LiMg3Ge8 in R-3m / vdW-DF2 / formation energy -0.1 eV per atom
cubic In₂Ge₂Te₇ in Fd3̄m / DFT (r2SCAN) / formation energy 0.1 eV per atom
Pt2GeSi in Cm / rSCAN (remark: doubtful: it includes the strain energy of another functional's geometry) / formation energy -0.4 eV per atom
orthorhombic ordered K₀.₅Rb₁.₅BrClF₂ in Amm2 / WC (remark: doubtful: it includes the strain energy of another functional's geometry) / formation energy -1.9 eV per atom
hexagonal AlPtZr in P6̄2m / rSCAN (remark: doubtful: it relaxed to a cell whose proportions differ from the given one's by over 8%) / formation energy -1.2 eV per atom
cubic Zn₂Pd in Fm3̄m / r2SCAN-L / formation energy -0.2 eV per atom
AcLaTl2Se3S in Pm / DFT-PBEsol / formation energy -1.4 eV per atom
cubic AgAuCaMg in F4̄3m / MS0 / formation energy -0.5 eV per atom
tetragonal AlNbN₂ in I4₁/amd / DFT (r2SCAN) / formation energy -1.1 eV per atom
orthorhombic ordered GaP₀.₂Sb₀.₈ in Imm2 / PET-MAD-S 1.6 (machine-learned potential) / formation energy -0.3 eV per atom
tetragonal SnAg₄Sb in P4/mmm / hybrid DFT (HSE06) / formation energy 0.1 eV per atom
AlGa3C2O2 in Fmm2 / SevenNet-l3i5 (machine-learned potential) / formation energy -0.8 eV per atom
Sn3SeTe2 in P-3m1 / DFT (r2SCAN) / formation energy -0.3 eV per atom
orthorhombic Al₄Ga₂Sb₃As₃ in Pmm2 / DFT-PBEsol / formation energy -0.2 eV per atom
TiTe2 in Pbcn / hybrid DFT (HSE06) / formation energy -0.7 eV per atom [experimental value: TiTe2 (P-3m1): formation enthalpy -50.9 kcal/mol]
cubic CuRuMo₂ in Fm3̄m / DFT-PBEsol / formation energy 0.4 eV per atom
Zn4S3Se in I4/mmm / DFT-PBEsol / formation energy -0.5 eV per atom
tetragonal Mg₄CsP₃ in P4/mmm / DFT (LDA) / formation energy -0.7 eV per atom
cubic ZnCu₂Sc in Fm3̄m / optB88-vdW / formation energy -0.3 eV per atom
tetragonal Ga₂CoNi in P4/mmm / OFR2 (remark: doubtful: it includes the strain energy of another functional's geometry) / formation energy -0.3 eV per atom
orthorhombic Sn₂InAgBa in Imm2 / r2SCAN+SOC / formation energy -0.5 eV per atom
Ag3NO3S in R3c / DFT (r2SCAN) / formation energy -0.4 eV per atom
AlGa3N2Sb2 in P3m1 / r2SCAN-L / formation energy -0.1 eV per atom
Ca3W2N6 in I4/mmm / hybrid DFT (HSE06) / formation energy -0.9 eV per atom
cubic CuMoV₂ in Fm3̄m / r2SCAN+SOC / formation energy 0.1 eV per atom
Zn3SnTe4 in I-42m / DFT (LDA) / formation energy -0.2 eV per atom
trigonal ordered In₁.₅Al₁.₅NAs₂ in P3m1 / MACE-MPA-0 (machine-learned potential) / formation energy -0.2 eV per atom
orthorhombic ordered CdS₀.₂Te₀.₈ in Imm2 / SCAN (remark: doubtful: it includes the strain energy of another functional's geometry) / formation energy -0.5 eV per atom
tetragonal TaIn₂KSe₄ in I4̄2m / DFT-PBEsol / formation energy -0.6 eV per atom
PtPdSi in P4/nmm / r2SCAN+rVV10 / formation energy -0.6 eV per atom
CoPtNi in Imm2 / PET-OMat-S (machine-learned potential) / formation energy -0.1 eV per atom
tetragonal InAuAg₂ in P4/mmm / DFT-PBEsol / formation energy -0.1 eV per atom